Calculated properties

r2SCAN, averaged at 300 K gives Sn<sub>2</sub>HfO<sub>4</sub> (P2<sub>1</sub>/c) a mean hole mass of 0.80 mₑ.

a calculation of effective masses (r2SCAN on HSE06's structure, without spin-orbit coupling) predicts that lanthanum orthoantimonate (Cmc2<sub>1</sub>) has a mean hole mass of 3.14 mₑ, a density-of-states mass of the electrons of 0.65 mₑ, an electron mass in the lightest direction of 0.44 mₑ, an electron mass in the heaviest direction of 1.49 mₑ, an electrons' distance to the next band at their edge of 1.76 eV and a density-of-states mass of the holes of 9.59 mₑ.

r2SCAN, averaged at 300 K gives LuTlS<sub>2</sub> (R-3m) a mean hole mass of 0.37 mₑ.

r2SCAN, averaged at 300 K predicts that ZnBa<sub>2</sub>O<sub>2</sub>Te (P4/mmm) has a mean hole mass of 0.68 mₑ.

r2SCAN, averaged at 300 K predicts that LiZnP (P4/nmm) has a mean hole mass of 0.37 mₑ.

r2SCAN+rVV10, averaged at 300 K predicts that GaAsCl (P-3m1) has a mean hole mass of 0.63 mₑ.

r2SCAN+rVV10, averaged at 300 K predicts that Pt<sub>2</sub>PdRb<sub>2</sub>Te<sub>4</sub> (Fmmm) has a mean hole mass of 0.57 mₑ.

r2SCAN+rVV10, averaged at 300 K gives SnKSb (P3m1) a mean hole mass of 0.33 mₑ.